DFT results

At the rev-vdW-DF2 level, palladium replacing platinum (4-fold site) in AlPt3Ca2Si4 in C222 (1 out of 9) (remark: doubtful: it includes the strain energy of another functional's geometry) shows a ΔE_sub of 0.34 eV.
At the HSE06 level, bromine replacing oxygen (site 1 of 3) in BiAg2O3 in Pnn2 (1 out of 12) (remark: doubtful: it includes the strain energy of another functional's geometry) shows a ΔE_sub of 0.14 eV.